formula, system, theory, remark, breaking Al-C bond distance at the TS [Å], magnitude of the imaginary frequency at the transition state in the rigid-slab approximation [cm-1], net atomic Bader charges summed over the adsorbate in the transition state [e], "ZPE correction to Ea,fwd [eV]"
reaction AlH2(EtCp)* → AlH2* + (EtCp)* on Al-terminated Ni2Al3(10-11), -, rev-vdW-DF2, -, 2.64, 74, -1.35, 0.02
elementary step Al(CH3)3* → Al(CH3)2* + CH3* on RhAl(110) (Al/Rh termination) precovered with 5.9 Cl per nm², 1.01 nm² of surface per periodic cell, rev-vdW-DF2, "the layer rearranges into a higher form than its reference, and a lower one may exist", 2.48, 45, 0.41, -0.02